compound & space group & case & theory & result \\
\hline
Zr4NbC4 & #87 & - & PET-OMat-S (machine-learned potential) & min. optical phonon freq. at Γ (imag. as negative) 194.6 cm⁻¹ \\
TaSn2PtS8 & P2/m & -0.5% biaxial strain in the (001) plane & rev-vdW-DF2 & energy difference ΔE with respect to the unstrained lattice 0.502 meV atom⁻¹; average in-plane normal stress (+ tensile, − compressive) -0.772 GPa \\